First-principles data

* Pd3P2S8 (P-3m1, No. 164), -1% biaxial strain parallel to (0001): r²SCAN CBM effective mass 1.10 m_e
* TaSnSe4 (P2/m), +1.5% uniaxial strain along [001]: LDA total density of states (TDOS) at EF 0.506 states/eV per atom, tension-positive uniaxial stress 1.389 GPa
* gamma-P3N5: HSE06@PBE computed band gap 4.17 eV [measured: P3N5 (amorphous): optical gap 5.1 eV (film, approximate value)]
* D022 NbGa3: PBEsol (remark: without LO-TO splitting) maximum zone-center phonon frequency (no LO-TO splitting) 250 1/cm
* V2O2Se (I41md, No. 109), at a pressure of 3 GPa: PBEsol cell parameter a 5.513 Å, lattice constant c 8.751 Å, density 5.316 g/cc, average nearest-neighbor distance ⟨dNN⟩ 1.978 Å, minimum first-shell coordination distance d_min of V 1.874 Å, maximum first-shell V–neighbour separation r_max 1.877 Å
* InP: GW (G0W0@PBE) computed band gap 1.21 eV [measured: band gap 1.35 eV (sphalerite, at Γ)]
* Ga3AlP3As (Amm2), -1.2% uniaxial strain along [100]: PBE E_strained − E_unstrained 1.289 meV atom⁻¹, tension-positive uniaxial stress -1.523 GPa
* Mg6ZnO7 (C2/m), -0.5% biaxial strain in the (100) plane: rigid-ion Morse (force field) cell volume per atom 9.4 Å³ per atom
* ordered In0.5Ga0.5Se, two-dimensional structure: PBE cell parameter a 6.831 Å, average nearest-neighbor distance ⟨dNN⟩ 2.532 Å, geometric thickness (center to center of the outermost atoms) 5.117 Å
* InAlS3 (R-3): PBE CBM effective mass 0.14 m_e
* BaSr2MgGe2O8 (P-3m1, No. 164), -3% biaxial strain parallel to (0001): PBE cell volume per atom 13.7 Å³ per atom
* AlYO3 (P3m1): LDA hole effective mass mh* harmonically averaged over directions 1.253 m_e